r2SCAN run on Ga3InCa3 (No. 12) finished: colour CIELAB (L*) = 78, colour CIELAB (a*) = 0.00, colour CIELAB (b*) = 1, colour CIELAB (C*) = 1
r2SCAN run on VRu6Ga5 (Immm) finished: colour CIELAB (L*) = 77, colour CIELAB (a*) = 1, colour CIELAB (b*) = -2, colour CIELAB (C*) = 2